Computed values

| crystal | symmetry | case | theory | remark | result |
|---|---|---|---|---|---|
| In5ScN6 | P31m, No. 157 | C_{N} center (site 2 of 3), site fraction 1/18 | PBEsol | - | substitutional energy 3.71 eV |
| InPbCsBrCl5 | P1, No. 1 | - | PBEsol | - | calculated band gap 3.12 eV |
| MnFeCo2Ni4 | P4mm | Zn substituting for Ni (next to 4 Co, 4 Fe and 4 Ni), 1 in 16 | PBEsol | - | substitutional energy 0.04 eV |
| AlIn3Sc2N6 | Pmm2, No. 25 | neutral V_{Sc} center (site 2 of 2), simulation box of 48 atoms | HSE06 | - | calculated largest gap near EF 1.048 eV; calculated HOMO-LUMO gap 0.000 eV; maximum spin magnetic moment on a single atom 0.449 μ_B |
| InScN2 | P3m1, No. 156 | (11-20) face, 3.6 Å thick film | r²SCAN | - | γ_surf 1.48 J/m2 |
| Cd2GeAs4 | Pnma | Cu substituting for Ge, 1 in 4 | HSE06 | doubtful | substitutional energy 2.02 eV |
| La6CO5 | C2/m, No. 12 | neutral O_{i} center, 36-atom simulation cell, with respect to the elemental phases | optB88-vdW | doubtful: it includes the strain energy of another functional's geometry | defect formation energy -3.98 eV |
| Ti3KO6 | P2_1/m, No. 11 | - | HSE06 | doubtful: it includes the strain energy of another functional's geometry | ΔEf -2.95 eV per atom |
| CuLa2Si2 | C2/m, No. 12 | (010) face, 8.4 Å thick film | r²SCAN | - | N(E) within ~0.2 eV of EF 0.673 states/eV per atom |
| BiF3 | P-3c1, No. 165 | (0001) face, 3.6 Å thick film | HLE16 | - | calculated minimum direct band gap 4.787 eV |
| BiYO3 | R-3, No. 148 | (0001) face, 19.7 Å thick film | MS1 | - | ionisation energy 6.18 eV |
| Ni3GeS4 | I-42m, No. 121 | Cr_{Ni} center (site 1 of 2), site fraction 1/12 | BEEF-vdW | doubtful: it includes the strain energy of another functional's geometry | substitutional energy 0.07 eV |
| Cu7Zn | Fm-3m | - | HISS | - | N(E) within ~0.4 eV of EF 0.206 states/eV per atom |
| BaTeSe2 | P4mm, No. 99 | K_{Ba} center, site fraction 1/8 | PBEsol | - | N(E) within ~0.4 eV of EF 0.267 states/eV per atom |
| RuBa2NaO6 | - | film with its surfaces parallel to the (110) planes, around 12 angstroms thick, outermost oxygen swapped out for sulfur | HSE06 | doubtful | calculated band gap 0.21 eV |
| CrIn2Se4 | Imma | - | PBEsol | - | net magnetic moment μ 0.47 Bohr magnetons per atom |